First-principles data

Formula & Space group & Case & Theory & Remark & Result \\
\hline
Ti$_{2}$PbO$_{5}$ & Pmmn, #59 & P = 1.5 GPa & DFT-r2SCAN & - & a-axis lattice constant 3.776 Å; lattice parameter b 11.60 Å; ρ 6.132 g cm⁻³; average distance from each atom to its closest neighbor 1.905 Å; d$_{min}$(Ti–first shell) 1.702 Å; maximum distance from Ti to its first-shell neighbors 2.017 Å \\
CdBeGeTe$_{4}$ & I-4, #82 & - & mBEEF & - & average volume per atom 31.1 Å3/atom \\
Mg$_{2}$BaSeS$_{2}$ & Immm, #71 & under uniaxial strain of -1.5% in the [001] direction & DFT (LDA) & - & calculated lowest direct band-gap energy E$_{dir}$ 1.590 eV \\
Ag2ZnSiO4 & Pc & - & DFT-r2SCAN & without LO-TO splitting & highest-frequency Γ mode without LO–TO splitting 930 1/cm \\
WYN$_{3}$ & Pm, #6 & - & DFT (LDA) & doubtful: it includes the strain energy of another functional's geometry & E$_{f}$ -1.28 eV atom⁻¹ \\
Si$_{3}$CGe$_{2}$ & I-4m2, #119 & under uniaxial strain of -3.6% in the [110] direction & DFT-r2SCAN & - & average volume per atom 16.8 Å3/atom \\
CdTaN2 & P4/mmm & - & DFT-r2SCAN & - & E$_{f}$ -0.14 eV atom⁻¹ \\
Ga$_{2}$SeS$_{2}$ & Imm2, #44 & - & r2SCAN+D4 & doubtful & mean clamped-ion dielectric constant 5.911; long-wavelength refractive index n$_{∞}$ averaged over polarisation directions 2.431 \\